DFT results

- amorphous InGaO_x (In/Ga = 1/2), Ga atom (bonded to 4 O; 2.70 Å from the defect) at interstitial H (charge +1; as a hydroxyl; nearest metals Ga at 2.3 Å, In at 2.6 Å, In at 2.6 Å, Ga at 2.7 Å and Ga at 2.7 Å): HSE06 on r²SCAN geometries (remark: such values missed their lab check; a learned potential made the glass) ⁷¹Ga quadrupole coupling C_Q (eQV_zz/h) -14.6 MHz
- amorphous oxide with a metal composition of In:Ga:Zn = 3:2:1, Ga atom (neighbours O at 1.87, 1.90, 1.93, 1.97 and 1.98 Å; nearest metal In at 2.98 Å; 2.38 Å from the defect) at interstitial H (charge +1; as a hydroxyl; nearest metals Ga at 2.4 Å, In at 2.6 Å, Ga at 2.7 Å, Ga at 3.1 Å and Ga at 3.2 Å): HSE06 on r²SCAN geometries (remark: such values missed their lab check; a learned potential made the glass; includes a lasting rearrangement of the glass; the sign means little, as η is near 1) ⁷¹Ga quadrupole coupling C_Q (eQV_zz/h) 13.9 MHz, electric field gradient asymmetry parameter 0.95
- amorphous GaZnO_x (Ga/Zn = 2/1), Ga atom (bonded to 4 O at 1.79 to 1.87 Å) (the lower in coupling of 2 such), sample 4, generated by quenching, no defect introduced: LAK on r²SCAN geometries (remark: such values missed their lab check; a learned potential made the glass) ⁷¹Ga quadrupole coupling C_Q (eQV_zz/h) 11.5 MHz
- amorphous GaZnO_x (Ga/Zn = 1/1), Ga atom (neighbours O at 1.82, 1.85 and 1.86 Å; H at 1.65 Å; nearest metal Zn at 3.03 Å; 1.65 Å from the defect) at an O vacancy holding one H (charge +1; as H on metal; the missing O was bonded to 2 Ga and 1 Zn; nearest metals Zn at 1.9 Å, Ga at 2.0 Å, Ga at 3.1 Å, Zn at 3.3 Å and Zn at 3.5 Å): LAK on r²SCAN geometries (remark: such values missed their lab check; a learned potential made the glass) ⁷¹Ga quadrupole coupling C_Q (eQV_zz/h) -9.1 MHz, electric field gradient asymmetry parameter 0.34
- amorphous GaZnO_x (Ga/Zn = 5/1), Ga atom (bonded to 5 O; 3.41 Å from the defect) at an O vacancy (charge 0; the missing O was bonded to 3 Ga; nearest metals Ga at 1.5 Å, Ga at 1.6 Å, Ga at 2.3 Å, Ga at 3.4 Å and Ga at 3.4 Å): r²SCAN (remark: such values missed their lab check; a learned potential made the glass) ⁷¹Ga quadrupole coupling C_Q (eQV_zz/h) 4.3 MHz, electric field gradient asymmetry parameter 0.23
- amorphous oxide with a metal composition of In:Ga:Zn = 1:4:1, Ga atom (bonded to 4 O; 2.93 Å from the defect) at an O vacancy holding two H (charge +2; as one H on metal and a hydroxyl; the missing O was bonded to 1 In, 1 Ga and 2 Zn; nearest metals Zn at 1.9 Å, Zn at 2.0 Å, Ga at 2.2 Å, In at 2.4 Å and Ga at 3.5 Å): LAK on r²SCAN geometries (remark: such values missed their lab check; a learned potential made the glass; the structure isn't a minimum in HSE06) ⁷¹Ga quadrupole coupling C_Q (eQV_zz/h) 19.1 MHz
- amorphous InGaO_x (In/Ga = 1/5), Ga atom (bonded to 5 O; 3.96 Å from the defect) at an O vacancy holding one H (charge -1; as H on metal; the missing O was bonded to 1 In and 2 Ga; nearest metals In at 1.9 Å, Ga at 2.0 Å, Ga at 2.8 Å, Ga at 3.5 Å and Ga at 3.6 Å): LAK on r²SCAN geometries (remark: such values missed their lab check; a learned potential made the glass; it may ionize in a larger cell; metals trap two of the electrons, and in HSE06 such forms are almost never as stable as charge +1) ⁷¹Ga quadrupole coupling C_Q (eQV_zz/h) 13.0 MHz
- amorphous oxide with a metal composition of In:Ga:Zn = 2:3:1, Ga atom (bonded to 5 O at 1.83 to 2.00 Å), sample 6, generated by quenching, no defect introduced: LAK on r²SCAN geometries (remark: such values missed their lab check; a learned potential made the glass) ⁷¹Ga quadrupole coupling C_Q (eQV_zz/h) -10.8 MHz
- amorphous InGaO_x (In/Ga = 1/1), Ga atom (bonded to 5 O; 3.52 Å from the defect) at an O vacancy holding one H (charge -1; as H on metal; the missing O was bonded to 2 In and 2 Ga; nearest metals Ga at 1.9 Å, In at 2.1 Å, In at 2.2 Å, Ga at 2.3 Å and Ga at 3.6 Å): HSE06 on r²SCAN geometries (remark: such values missed their lab check; a learned potential made the glass; metals trap two of the electrons, and in HSE06 such forms are almost never as stable as charge +1) ⁷¹Ga quadrupole coupling C_Q (eQV_zz/h) -17.1 MHz
- Ga2O3 with an amorphous structure, Ga atom (bonded to 5 O; to 4 O without the defect; 3.66 Å from the defect) at an O vacancy holding two H (charge +2; as one H on metal and a hydroxyl; the missing O was bonded to 3 Ga; nearest metals Ga at 1.7 Å, Ga at 2.1 Å, Ga at 2.9 Å, Ga at 3.3 Å and Ga at 3.4 Å): LAK on r²SCAN geometries (remark: such values missed their lab check; a learned potential made the glass) ⁷¹Ga quadrupole coupling C_Q (eQV_zz/h) -26.7 MHz
- amorphous oxide with a metal composition of In:Ga:Zn = 10:1:1, Ga atom (bonded to 4 O at 1.82 to 1.88 Å), sample 6, generated by quenching, no defect introduced: r²SCAN with semicore states (remark: such values missed their lab check; a learned potential made the glass) ⁷¹Ga quadrupole coupling C_Q (eQV_zz/h) 13.6 MHz
- amorphous oxide with a metal composition of In:Ga:Zn = 2:1:3, Ga atom (bonded to 4 O; 2.68 Å from the defect) at an O vacancy holding two H (charge +2; as one H on metal and a hydroxyl; the missing O was bonded to 1 Ga and 3 Zn; nearest metals Zn at 1.9 Å, Zn at 2.0 Å, Zn at 2.3 Å, Ga at 3.1 Å and Zn at 3.4 Å): HSE06 on r²SCAN geometries (remark: such values missed their lab check; a learned potential made the glass) ⁷¹Ga quadrupole coupling C_Q (eQV_zz/h) 12.0 MHz
- amorphous oxide with a metal composition of In:Ga:Zn = 1:3:6, Ga atom (bonded to 4 O; 3.65 Å from the defect) at an O vacancy holding two H (charge 0; as two H on metals; the missing O was bonded to 1 Ga and 3 Zn; nearest metals Ga at 1.6 Å, Zn at 2.1 Å, Zn at 2.2 Å, Zn at 2.7 Å and Zn at 3.4 Å): HSE06 on r²SCAN geometries (remark: such values missed their lab check; a learned potential made the glass; the sign means little, as η is near 1) ⁷¹Ga quadrupole coupling C_Q (eQV_zz/h) -20.7 MHz
- InGaZnO4 with an amorphous structure, Ga atom (bonded to 5 O; 3.53 Å from the defect) at an O vacancy with one H 4.1 Å away (charge -1; as H on metal; the missing O was bonded to 2 Ga and 1 Zn; the metals nearest to the vacant site are In at 2.0 Å, In at 2.1 Å, In at 2.4 Å, Ga at 2.8 Å and Ga at 3.5 Å): HSE06 on r²SCAN geometries (remark: such values missed their lab check; a learned potential made the glass; it may ionize in a larger cell; metals trap two of the electrons, and in HSE06 such forms are almost never as stable as charge +1) ⁷¹Ga quadrupole coupling C_Q (eQV_zz/h) 30.8 MHz
- amorphous In-Ga-Zn oxide (In:Ga:Zn = 1:1:2), Ga atom (bonded to 4 O; 3.58 Å from the defect) at interstitial H (charge -1; as H on metal; nearest metals Zn at 1.7 Å, Ga at 1.7 Å, Zn at 2.6 Å, Ga at 3.2 Å and In at 3.3 Å): r²SCAN (remark: such values missed their lab check; a learned potential made the glass; usually not the lowest form at this charge; includes a lasting rearrangement of the glass; the sign means little, as η is near 1) ⁷¹Ga quadrupole coupling C_Q (eQV_zz/h) 15.9 MHz, electric field gradient asymmetry parameter 1
- amorphous GaZnO_x (Ga/Zn = 1/2), Ga atom (bonded to 4 O; 3.29 Å from the defect) at interstitial H (charge +1; as a hydroxyl; nearest metals Zn at 2.3 Å, Zn at 2.4 Å, Ga at 2.6 Å, Zn at 2.7 Å and Zn at 3.1 Å): r²SCAN (remark: such values missed their lab check; a learned potential made the glass; includes a lasting rearrangement of the glass) ⁷¹Ga quadrupole coupling C_Q (eQV_zz/h) 24.9 MHz, electric field gradient asymmetry parameter 0.20